Simulation summary

## Zn2SnGeSb4 in I-4, No. 82
HSE06 results
calculated least direct gap: 0.47 eV
calculated band gap with spin-orbit coupling: 0.23 eV
density: 5.57 g/cm³
energy above competing phases: 15 meV/atom

## KSrVO4 in P212121, no spin
r2SCAN results
calculated least direct gap: 4.27 eV